## Ca-doped Σ7 (321)[1̄11] symmetric tilt grain boundary in bcc Mo, Mo substitutional site, 0.8 Å off the boundary plane, 1 solute/0.93 nm²
r²SCAN results
remark: this method missed its lab check
solute segregation energy, referenced to a substitutional site in bulk Mo (negative values favour segregation): -0.76 eV